DFT results

r2SCAN predicts that TlNiGaF₆ [P312, No. 149] has a formation energy of -2.49 eV per atom.